CrTiHfN3 in P3m1, neutral Hf vacancy, 24-atom cell; GGA-PBEsol (remark: not the ground state; doubtful); net magnetic moment of the simulation cell (spin only) 8.275 μ_B
Co3Si7 in Im-3m, In-for-Si substitution (In_Si) (4-fold site), site fraction 1/28; r2SCAN+rVV10 (remark: doubtful); substitutional energy 0.76 eV
ScBiSe in P4/nmm; DFT-LDA; theoretical band gap Eg 0.00 eV
Fe4CoPt2Ni in P4mm, (110) surface, 9.4 Å film; r2SCAN meta-GGA; DOS within ~0.2 eV of EF 0.637 states/eV per atom; largest atomic spin magnetic moment 3.412 μ_B